With DFT (r2SCAN), we obtain for MgPb₃O₄ in I4mm, no. 107 a computed band gap Eg of 2.48 eV. With DFT (r2SCAN), we obtain for CaVO₃ in Cmcm, no. 63 a highest spin magnetic moment among all atomic sites of 1.025 μB.